Calculated properties

Compound  System  Method  Remark  Adsorption energy for molecular (undissociated) adsorption, negative if favourable [eV]
SiOCH, modeled as methylated amorphous SiO<sub>2</sub> with 2.8 Si-CH<sub>3</sub> and 1.4 OH per nm²  bis(cyclopentadienyl)cobalt adsorbed on a full inhibitor layer of acetic acid (bound by AcOH + OH* → C2H3O2* + H2O; 0.7 per nm²), 1.45 nm² cell  HSE06-D3(BJ)//r2SCAN+rVV10  not checked against measurements; one patch of a glass that a learned potential made; the slab may have a lower form  -0.63